DFT results

Q: What does transition-state theory on rev-vdW-DF2//r2SCAN+rVV10 give for the reaction [C8H17S]* + Ru(EtCp)2 → EtCp* + [C8H17S]Ru(EtCp) (Ru(EtCp)2 = bis(ethylcyclopentadienyl)ruthenium) at a full inhibitor layer of 1-octanethiol (bound by OctSH → C8H17S* + ½ H2; 5.7 per nm²), less one molecule per cell, on bare Ru(0001) surface (1.57 nm² cell, gas at 10 Pa) (remark: not checked against measurements; a higher saddle may lie on the way; an inhibitor lifts off the surface, over an unknown barrier; from a constrained structure, not a true saddle; includes a rearrangement of the surface; the reference layer relaxed to a lower form; the top may be a constrained point on the way into the layer; with estimated vibrations)?
A: The log10 of the site-normalised net rate (s⁻¹) at 150 °C, parallel reactions not considered is -34.0, the log10 of the site-normalised net rate (s⁻¹) at 250 °C, parallel reactions not considered is -27.8 and the log10 of the site-normalised net rate (s⁻¹) at 350 °C, parallel reactions not considered is -23.6.

Task: estimate the transition-state theory on r2SCAN+rVV10 result for the reaction Ru(tmm)(CO)3 → Ru(tmm)(CO)2* + CO* (Ru(tmm)(CO)3 = tricarbonyl(trimethylenemethane)ruthenium) at a full inhibitor layer of CF3C2H4SH (bound by CF3C2H4SH → C3H4SF3* + ½ H2; 5.6 per nm²), less one molecule per cell, on bare TiN(100) slab (1.78 nm² cell, gas at 10 Pa) (remark: not checked against measurements; a structure isn't fully relaxed; from a constrained structure, not a true saddle; its electronic state is in doubt; the final products' energy is unknown; with estimated vibrations).
Answer: log10 of the site-normalised net rate (s⁻¹) at 150 °C, parallel reactions not considered -30.5, log10 of the site-normalised net rate (s⁻¹) at 250 °C, parallel reactions not considered -25.2 and log10 of the site-normalised net rate (s⁻¹) at 350 °C, parallel reactions not considered -21.5